First-principles data

[HSE06] Ir2NbTiCa [I-4m2], neutral vacant niobium site, 25-atom cell: D(E) averaged from about 0.4 eV below to about 0.4 eV above EF = 0.556 states/eV per atom
[vdW-DF] orthorhombic RuB2: D(E) averaged from about 0.4 eV below to about 0.4 eV above EF = 0.252 states/eV per atom
[LDA] CoTiSi [P-62m], silver at the titanium position, 1 in 9 (remark: doubtful: the average over energy may be far from the value at the Fermi level itself, and can even change the other way): D(E) averaged from about 0.4 eV below to about 0.4 eV above EF = 0.745 states/eV per atom
[r2SCAN] Sc3GeN2 [P63/mmc], arsenic at the nitrogen position, 1 in 12: D(E) averaged from about 0.4 eV below to about 0.4 eV above EF = 0.203 states/eV per atom
[r2SCAN] W2Nb2S7Se [P1]: D(E) averaged from about 0.4 eV below to about 0.4 eV above EF = 0.448 states/eV per atom
[HISS] Mg2Sc2Cu [I4/mmm], neutral Mg interstitial, 25-atom cell (remark: doubtful: the average over energy may be far from the value at the Fermi level itself, and can even change the other way): D(E) averaged from about 0.4 eV below to about 0.4 eV above EF = 0.489 states/eV per atom
[PBEsol] FeCu3S4 [I-42m], bismuth at the iron position, 1 in 4: D(E) averaged from about 0.4 eV below to about 0.4 eV above EF = 0.599 states/eV per atom, spin polarisation near the Fermi level = 13.66 %, total spin magnetic moment of the cell = 8.183 μB, maximum spin magnetic moment on a single atom = 2.671 μB
[SCAN+rVV10] AlGaMg6 [P4/mmm], germanium at the aluminum position, 1 in 4: D(E) averaged from about 0.4 eV below to about 0.4 eV above EF = 0.385 states/eV per atom
[PBEsol] CoCu7 [I4/mmm]: D(E) averaged from about 0.4 eV below to about 0.4 eV above EF = 0.686 states/eV per atom, maximum spin magnetic moment on a single atom = 1.205 μB
[r2SCAN] MnCo2Sn [Fm-3m], Li substituting for Co, 6.25% Li: D(E) averaged from about 0.4 eV below to about 0.4 eV above EF = 0.454 states/eV per atom, spin polarisation near the Fermi level = 2.59 %, total spin magnetic moment of the cell = 42.72 μB, maximum spin magnetic moment on a single atom = 3.549 μB
[r2SCAN] W17ZnN18 [R3m] (remark: doubtful: the average over energy may be far from the value at the Fermi level itself, and can even change the other way): D(E) averaged from about 0.4 eV below to about 0.4 eV above EF = 0.430 states/eV per atom
[PBEsol] NbTaC2 [P31m]: D(E) averaged from about 0.4 eV below to about 0.4 eV above EF = 0.527 states/eV per atom
[EV93] Mg14YSc [P4/mmm], neutral Y-on-Sc antisite, 64-atom cell: D(E) averaged from about 0.4 eV below to about 0.4 eV above EF = 0.504 states/eV per atom
[WC] rutile WO2 [P42/mnm], S substituting for O, 25% S: D(E) averaged from about 0.4 eV below to about 0.4 eV above EF = 0.324 states/eV per atom
[r2SCAN] Zn5Pd4Rh [P4/mmm], cadmium at the zinc position (site 1 of 3), 1 in 20: D(E) averaged from about 0.4 eV below to about 0.4 eV above EF = 0.268 states/eV per atom
[r2SCAN] La2Mg5Si3 [P4mm]: D(E) averaged from about 0.4 eV below to about 0.4 eV above EF = 0.377 states/eV per atom